Calculated properties

* Rh2TiSn [Pmma, No. 51]: r2SCAN net magnetic moment 0.00 μB per atom
* Mg2Ga4O2S5Cl2 [P-3m1]: r2SCAN net magnetic moment 0.00 μB per atom
* Mg23SnW7MoO48 [P1, No. 1]: r2SCANh net magnetic moment 0.00 μB per atom
* K2PtTe3 [C2/m, No. 12]: r2SCAN+rVV10 net magnetic moment 0.00 μB per atom
* PdCu4AuSb [I4/mmm, No. 139]: r2SCAN net magnetic moment 0.00 μB per atom
* Ag16In16TeSe16S15 [P2, No. 3]: HSEsol net magnetic moment 0.00 μB per atom
* Zn3Be9PoSe11 [P3m1, No. 156]: r2SCANh net magnetic moment 0.00 μB per atom
* Co8(TeO4)(SO4)7 [Cmm2, No. 35]: r2SCAN+U net magnetic moment 0.00 μB per atom
* NaB9As2P8 [C222, No. 21]: PBEsol net magnetic moment 0.00 μB per atom
* ZnAlCrS4 [P3m1, No. 156]: r2SCAN (remark: the magnetic order is undecided) net magnetic moment 0.43 μB per atom
* Zr3Al [Pm-3m, No. 221]: r2SCAN net magnetic moment 0.00 μB per atom
* Ba3Pb2O3 [I4/mmm, No. 139]: r2SCAN+rVV10 net magnetic moment 0.00 μB per atom
* Y3BiO6 [R-3, No. 148]: r2SCAN net magnetic moment 0.00 μB per atom
* Zr6Nb2O17 [C2, No. 5]: r2SCAN net magnetic moment 0.00 μB per atom
* ScHfZr2N4 [R-3m, No. 166]: r2SCAN net magnetic moment 0.00 μB per atom
* CsNaCdTe2 [Cccm, No. 66]: r2SCAN+rVV10 net magnetic moment 0.00 μB per atom
* Cu2Zn3SiS6 [P31m]: HSE06 net magnetic moment 0.00 μB per atom
* In4GaTe5 [Cmcm]: r2SCAN+rVV10 net magnetic moment 0.00 μB per atom
* In4TaF9 [P-43m]: r2SCAN+rVV10 net magnetic moment 0.00 μB per atom
* NbCoNi14Cu14H16 [P4, No. 75]: r2SCAN net magnetic moment 0.00 μB per atom
* C15 LuCo2: r2SCAN net magnetic moment 0.73 μB per atom
* PdSiO3 [Pmma, No. 51]: HSE06+D3 net magnetic moment 0.00 μB per atom
* LuMgCu4 [F-43m, No. 216]: r2SCAN net magnetic moment 0.00 μB per atom
* Mg3Ru(SO4)4 [C2/m, No. 12]: HSE06 net magnetic moment 0.00 μB per atom
* Ba2TiO4 [Fmm2, No. 42]: HSE06 net magnetic moment 0.00 μB per atom
* InZr3S6 [P-31m, No. 162]: r2SCAN net magnetic moment 0.00 μB per atom
* Ba3Ge4Se [I4/mcm, No. 140]: r2SCAN net magnetic moment 0.00 μB per atom
* BaNd2Ir2H12Te [P-3m1]: r2SCAN (remark: 4f moments left out) net magnetic moment 0.00 μB per atom
* Ni3CuAl4 [Im-3m, No. 229]: r2SCAN net magnetic moment 0.00 μB per atom
* YZr2V3N3 [Pmm2, No. 25]: r2SCAN net magnetic moment 0.00 μB per atom
* Rb4Nb4SbO6(B2O5)3(BO3) [P1]: r2SCAN net magnetic moment 0.00 μB per atom
* LiCo4O8 [F-43m, No. 216]: r2SCAN net magnetic moment 0.23 μB per atom